Computed values

PET-OMat-S+D3(BJ) (machine-learned potential) run on GeGaPSe (P3m1) finished: lowest optical-branch frequency at the BZ center (negative for an imaginary mode) = 59.27 cm^-1